bare TiN(100), reaction [C4H9S]* + Mo(PhEt)2 → [C4H9S]Mo(PhEt)* + PhEt (Mo(PhEt)2 = bis(ethylbenzene)molybdenum) at a full inhibitor layer of butanethiol (bound by BuSH → C4H9S* + ½ H2; 5.6 per nm²), less one molecule per cell,, 1.78 nm² cell, gas at 10 Pa by transition-state theory on r2SCAN+rVV10 (remark: not checked against measurements; a structure isn't fully relaxed; from a constrained structure, not a true saddle; the reference layer relaxed to a lower form; with estimated vibrations) -> log10 of the reaction probability at 250 °C -31.8
clean (110) surface of tungsten, reaction [C4H10O3P]H* + MoCl5 → [C4H10O3P]MoCl4* + HCl at a full inhibitor layer of butylphosphonic acid (bound by BuPO3H2 → PC4H10O3* + ½ H2; 5.4 per nm²), 1.48 nm² surface unit cell, gas-phase pressure of 10 Pa by transition-state theory on rev-vdW-DF2//r2SCAN+rVV10 (remark: not checked against measurements; each molecule is taken to wait as the bound ion; from a constrained structure, not a true saddle; with estimated vibrations) -> log10 of the reaction probability at 400 °C -14.3
clean (110) surface of molybdenum, reaction MoCl5 → MoCl4* + Cl* at a full inhibitor layer of butyl(dimethylamino)dimethylsilane (bound by SiMe2(nBu)(NMe2) → SiC8H20N* + ½ H2; 2.0 per nm²), 1.54 nm² surface unit cell, gas-phase pressure of 10 Pa by transition-state theory on optB88-vdW//r2SCAN+rVV10 (remark: not checked against measurements; an upper limit; the inhibitors move aside, over an unknown barrier; with estimated vibrations) -> log10 of the reaction probability at 400 °C 0.0
clean (0001) surface of ruthenium, reaction [I]* + HfCl4 → Cl* + [I]HfCl3 at a full inhibitor layer of iodoethane (bound by EtI → C2H4* + I* + ½ H2; 2.5 per nm²), 1.57 nm² surface unit cell, gas-phase pressure of 10 Pa by transition-state theory on r2SCAN+rVV10 (remark: not checked against measurements; no saddle was found; the products lie above the transition state; with estimated vibrations) -> log10 of the reaction probability at 250 °C -13.1